{"formula": "Ti₂WC₂Si", "sg": "P6₃mc", "xc": "DFT-r2SCAN", "ρ(300 K) [uOhm cm]": 29.1}
{"formula": "TaPt", "sg": "P4/mmm", "xc": "DFT-r2SCAN", "ρ(300 K) [uOhm cm]": 10.0}
{"formula": "Ti3Ge4Si2", "sg": "C222", "xc": "DFT-r2SCAN", "ρ(300 K) [uOhm cm]": 17.9}
{"formula": "V₄GaGeC₂", "sg": "P6̄m2", "xc": "DFT-r2SCAN", "ρ(300 K) [uOhm cm]": 20.8}
{"formula": "AgAl4", "sg": "C2/m", "case": "on the lattice of AgZn4", "xc": "DFT-PBEsol", "ρ(300 K) [uOhm cm]": 4.2}
{"formula": "LaB₂C₂", "sg": "P4/mbm", "xc": "DFT-PBEsol", "ρ(300 K) [uOhm cm]": 13.9}
{"formula": "V₂WSi₂", "sg": "P4/mbm", "xc": "DFT-r2SCAN", "ρ(300 K) [uOhm cm]": 60.6}
{"formula": "ZrAuIn", "sg": "P6₃/mmc", "xc": "DFT-PBEsol", "ρ(300 K) [uOhm cm]": 35.8}
{"formula": "YCu₄Ga₂", "sg": "I4/mmm", "xc": "DFT-PBEsol", "ρ(300 K) [uOhm cm]": 16.6}
{"formula": "ZnScSe₂", "sg": "P4/mmm", "case": "constrained to the MgScSe₂ lattice", "xc": "DFT-PBEsol", "ρ(300 K) [uOhm cm]": 26.6}
{"formula": "HfPd₂Al", "sg": "P6₃/mmc", "xc": "DFT-PBEsol", "ρ(300 K) [uOhm cm]": 21.2}
{"formula": "Mo₆IrCu", "sg": "P4/mmm", "xc": "DFT-PBEsol", "ρ(300 K) [uOhm cm]": 16.7}
{"formula": "PdCuGa₄", "sg": "P4/mmm", "xc": "DFT-r2SCAN", "ρ(300 K) [uOhm cm]": 10.4}
{"formula": "VSi", "sg": "P2₁3", "case": "constrained to the WSi lattice", "xc": "DFT-PBEsol", "ρ(300 K) [uOhm cm]": 34.4}
{"formula": "TaWMo₂", "sg": "C2/m", "xc": "DFT-r2SCAN", "ρ(300 K) [uOhm cm]": 4.5}
{"formula": "LaAuAl", "sg": "Imm2", "xc": "DFT-PBEsol", "ρ(300 K) [uOhm cm]": 48.7}